First-principles data

orthorhombic BaLaMnSe3 [Cmcm]
functional: r²SCAN+SOC
MAE/V: 0.023 MJ/m³
magneto-crystalline anisotropy energy E_MCA: 0.024 meV per magnetic atom
magnetocrystalline anisotropy field μ₀H_A: 0.21 T
dimensionless magnetic hardness (κ): 0.61
BH_max limit: 15 kJ/m³

tetragonal Ni2CoSb [P4/mmm]
functional: r²SCAN+SOC
MAE/V: 0.53 MJ/m³
magneto-crystalline anisotropy energy E_MCA: 0.17 meV per magnetic atom
magnetocrystalline anisotropy field μ₀H_A: 2.9 T
dimensionless magnetic hardness (κ): 1.81
BH_max limit: 40 kJ/m³

orthorhombic Fe3Ni2Pd3 [Pmmm]
functional: r²SCAN+SOC
MAE/V: 0.45 MJ/m³
magneto-crystalline anisotropy energy E_MCA: 0.058 meV per magnetic atom
magnetocrystalline anisotropy field μ₀H_A: 0.84 T
dimensionless magnetic hardness (κ): 0.56
BH_max limit: 363 kJ/m³

hexagonal Ni3Cu [P-6m2]
functional: r²SCAN+SOC
MAE/V: 0.16 MJ/m³
magneto-crystalline anisotropy energy E_MCA: 0.014 meV per magnetic atom